{"compound": "the transition state in the aqueous cleavage of the B-O bond of [BF3-OSiH3]⁻ (a cluster model of borosilicate glass) by OH⁻", "system": "3 further explicit waters, etchant at 1 mol/L, direct path with no adduct; at this point: B-O forms, B-O breaks and H transfer", "method": "ωB97M-V/SMD//B3LYP-D4", "remark": "continuum solvation is poor at so high a charge", "Wiberg bond order between the central B and the leaving O": 0.15, "central B atomic charge (IAO) [e]": 1.11, "IAO charge on the leaving O [e]": -1.10, "Wiberg bond order (WBO) of the forming boron–oxygen bond": 0.19}